DFT results

## AlGaN2 (P4/mmm)
MS2 results
atomic volume: 9.0 Å³/atom

## Mg3Cd3Se5S (P31m)
MACE-MPA-0 (machine-learned potential) results
atomic volume: 28.1 Å³/atom

## molybdenum sulfide selenide (MoSeS) (#12)
LDA results
atomic volume: 18.4 Å³/atom

## CdHgZn2P2BrCl (#8)
PET-OMAD-S (machine-learned potential) results
atomic volume: 25.1 Å³/atom

## In2GaAlSb3As (#8)
PBEsol results
atomic volume: 30.0 Å³/atom

## GaAlPSb (R3m)
PBEsol results
atomic volume: 24.3 Å³/atom

## SnGeSi4O12 (#5)
PBE results
atomic volume: 14.2 Å³/atom

## Ge2AsP (#8)
PET-OMAD-S+D3(BJ) (machine-learned potential) results
atomic volume: 19.9 Å³/atom

## CrPCl (#156)
LDA results
atomic volume: 17.2 Å³/atom

## ScBi3O4Se2 (#38)
SevenNet-0 (machine-learned potential) results
atomic volume: 18.2 Å³/atom

## RhNiAl2 (#123)
r2SCAN results
atomic volume: 12.5 Å³/atom

## HfTa2TiO8 (#35)
PBE results
atomic volume: 12.0 Å³/atom

## BiSb7Te12 (#160)
PBE+D3(BJ) results
atomic volume: 31.7 Å³/atom

## PbCdI4 (#10)
MACE-MPA-0+D3(BJ) (machine-learned potential) results
atomic volume: 38.5 Å³/atom

## WMoO6 (#26)
rev-vdW-DF2 results
atomic volume: 12.7 Å³/atom

## Zn2AsBr (#160)
PET-OMAD-S (machine-learned potential) results
atomic volume: 24.9 Å³/atom